Computed values

[DFT (PBE)] Zn3Sc(0001) slab in P63/mmc, 6.5 Å film: work function = 3.82 eV